r2SCAN gives a (1 1 2)-oriented Ca$_5$Si$_3$ surface [I4/mcm, tetragonal] (a half layer of Ca termination above Ca) an outward relaxation of surface Ca atoms relative to the slab center of -0.29 Å.